First-principles data

PBEsol ΔSCF on r2SCAN+rVV10 geometries predicts that a C atom (in C2H3O2; bonded to 2 O and C) of reacted acetic acid (split into C2H3O2 (on Si) and H (on N)) on clean (10-10) surface of β-Si3N4 (adsorbed at a surface density of 0.76 × 10¹⁴ per cm²) (remark: its lab check passed, but had no case like this; other products may be lower; less sure, as electrons probably drifted into a level that the hole pulls down) has a C 1s BE (vs. E_vac of the adsorbate-free surface, one-point calibration to experiment) of 294.89 eV.

PBEsol on HSE06 geometries gives Si on Hf's site next to a vacancy of O in HfZrO4 [Pc] (polar orthorhombic phase, Hf and Zr in alternate (001) planes, charge -1, spin 1/2, on the O site with 2 Hf and 1 Zr at a mean 2.11 Å, about C1 symmetry, nucleus: Si with 2 O at 1.72 to 1.73 Å, part of the defect and with the most spin) a Voronoi spin population of the atom of 0.408 electrons.

r2SCAN+rVV10 gives a gain peak (mostly the C-C stretch of CH bonded to two C and Hf; the lower in wavenumber of 2 such) in the infrared difference spectrum (after less before, reacting groups only, field normal to the surface, 20 cm-1 line width) of the step O-H* + HfCp2Cl2 → O-Hf(C5H5)2Cl* + HCl on α-cristobalite SiO2(101) with 4.9 single silanols per nm² (1.6 nm² cell) (remark: such values missed their lab check in r2SCAN+rVV10; the product may have lower forms) a harmonic vibrational frequency of 1155 cm⁻¹.

r2SCAN-D4//ωB97X-D3(BJ) gives the gas-phase dissociative ionization e⁻ + Hf(NMe2)3(OSiH3) → Hf(NMe2)3 + SiH3O⁺ (rearranged) + 2 e⁻ (remark: not checked against measurements) a thermochemical threshold at 0 K of 12.35 eV.